Calculated properties

| compound | symmetry | method | remark | result |
|---|---|---|---|---|
| orthorhombic Nb2Pd3Se8 | Pbam | BLYP | doubtful | directionally averaged hole effective mass (harmonic mean) 0.795 m_e |
| LiAsSe2 | C2/m | DFT (r2SCAN) | - | directionally averaged hole effective mass (harmonic mean) 0.353 m_e; relative energy vs. the Cc polymorph 18.36 meV/atom |